* Ag-doped Rh(111) with 0.25 ML Ag substituted in the surface layer: r2SCAN+rVV10 (remark: the slab's magnetism may be an artefact; the added element's arrangement is assumed) WF 5.09 eV
* reaction BCl2(NSi2H6)(g) → BCl(NSi2H6)(g) + Cl(g): ωB97M-V//ωB97X-D3(BJ) (remark: not checked against measurements) 0 K bond dissociation energy 5.23 eV
* mono-F-terminated Si(100)-(2×1) (one F bonded to each dimer atom), etch step (*Ge)2SiF2 + F(g) → (*Ge)SiF3 + *Ge• (F• breaking the Si-Ge back bond, from the Si side; once the site has reacted with 1 F2; Ge in place of three of the site's Si neighbours), surface unit cell of 1.18 nm²: RPBE//r2SCAN+rVV10 (remark: not checked against measurements; the path was followed in a higher electronic state) reaction energy from the separated reactants to the product -3.92 eV
* amorphous SiO2 of ordinary density, built by bond switching: r2SCAN on r2SCAN+rVV10 cells (remark: the glass is a bond-switching model) static dielectric constant 3.81, electronic dielectric constant 2.13